Simulation summary

CdPtF6 [R-3, No. 148]; r2SCAN; density: 6.34 g/cm³; energy above competing phases: -87 meV/atom; cohesive energy: 3.43 eV/atom; vs measured: density = 6.28 g/cm³ (LiSbF6 type, powder)
PbCl2-type barium fluoride; PBE; density: 5.23 g/cm³; energy above competing phases: 41 meV/atom; cohesive energy: 5.25 eV/atom; vs measured: density = 5.409 g/cm³ (orthorhombic); BaF2 (Fm-3m): cohesive energy = 5.31 eV per atom (heats of formation)
SiOTe [R-3]; PBE; density: 3.17 g/cm³; energy above competing phases: 116 meV/atom; cohesive energy: 4.67 eV/atom
K2La2ZnS5 [P3m1, No. 156]; r²SCAN+rVV10; density: 3.60 g/cm³; cohesive energy: 4.63 eV/atom
CuNiS4 [P21/c]; PBE; density: 4.43 g/cm³; energy above competing phases: 44 meV/atom; cohesive energy: 3.60 eV/atom; states at Fermi level: 0.53 per eV per atom
Rb2K5Br7 [Immm, No. 71]; r²SCAN+rVV10; density: 2.82 g/cm³; energy above competing phases: 40 meV/atom; cohesive energy: 3.13 eV/atom
LiOH·2H2O [P1, No. 1]; r2SCAN; density: 1.55 g/cm³; energy above competing phases: 34 meV/atom; cohesive energy: 3.64 eV/atom
Co2Sn [Cmcm, No. 63]; r2SCAN; density: 9.11 g/cm³; cohesive energy: 3.99 eV/atom